Computed values

BaRuO<sub>3</sub> in No. 187 by r2SCAN meta-GGA -> formation energy -2.0 eV per atom